## NbWAl<sub>6</sub> [#123]
LDA results
near-Fermi-level density of states (DOS, window half-width ≈ 0.2 eV): 0.453 states/eV per atom